First-principles data

## β-MoSi2 [P6222]
PBEsol results
lattice parameter along the a axis: 4.577 Å
lattice parameter c: 6.569 Å
D_calc: 6.359 g/cm3
mean nearest-neighbor separation: 2.552 Å
shortest interatomic distance involving Mo: 2.563 Å
observed: a = 4.642 Å (CrSi2 type (C40), high-temperature), density 6.32 g/cm³ (β, CrSi2 type)

## TaCr3Si4 [R3], +1% uniaxial strain along [0001]
PBE results
mean density of states in a window of roughly ±0.2 eV centred on E_F: 0.879 states/eV per atom

## TiSi2O6 [C2], (001) biaxial strain, ε = -1.6%
PBE0 results
calculated energy band gap: 6.9 eV

## ordered Cd0.4Zn0.6Te [R3m]
PBEsol results
average volume per atom: 30 A^3/atom